Simulation summary

Within HSE06 on r2SCAN+rVV10 geometries, a freestanding (111)-oriented Hf0.5Zr0.5O2 thin film 2 cation layers thick, cut from the ferroelectric orthorhombic Pca2_1 phase (polar axis c, Hf and Zr in alternate planes, with 4 H2O taken up on each face and 1 × (H⁺ taken off on the positive face and H⁺ added on the negative face) per 45 Å² cell) (remark: not checked against measurements; some molecules are loosely bound and turn easily; sensitive to the arrangement of H; the k-mesh can miss a band edge) is found to have an electron affinity (from the bulk band edge, polarization's positive face) of 1.24 eV and an electron affinity (from the bulk band edge, polarization's negative face) of 0.17 eV.
Within one-shot HSE06 on r2SCAN+rVV10 orbitals and geometries, a free-standing (110) slab of tetragonal (P42/nmc) HfO2 with 6 cation layers (indexed on a 3.6 × 3.6 × 5.2 Å cell, with 2 × (O added as a peroxide) on each face per 26 Å² cell) (remark: not checked against measurements; the k-mesh can miss a band edge) is found to have an electron affinity (from the bulk band edge, mean of both faces) of 2.85 eV.
Within r2SCAN+rVV10, an isolated slab with 6 metal-atom layers built from bulk antipolar Pbca ZrO2 in the (100) orientation (indexed on a 10.1 × 5.3 × 5.1 Å cell, with 2 NH3 taken up on each face per 27 Å² cell) (remark: not checked against measurements; the lowest empty level may be a vacuum state; sensitive to the arrangement of H; the k-mesh can miss a band edge) is found to have an electron affinity (mean of both faces) of 0.46 eV and a computed band gap (counting any surface states) of 4.20 eV.